* a-InGaZnO$_{4}$ (low density, 5.24 g/cc), interstitial H (charge 0; as H on metal; nearest metals Zn at 1.8 Å, In at 2.4 Å, Zn at 2.6 Å, In at 2.7 Å and Zn at 2.8 Å): HSE06 on r2SCAN geometries (remark: not checked against measurements; a learned potential made the glass; the structure isn't a minimum in HSE06; this form is never the stable one in HSE06) overall ESR hyperfine broadening from In, Ga and H nuclei (standard deviation σ) 20.1 mT, rms EPR linewidth ΔB$_{rms}$ (whole pattern, In, Ga and H hyperfine structure, top-contributing nucleus left out) 12.2 mT, normalized participation ratio of the spin density (~170-atom cell) 0.034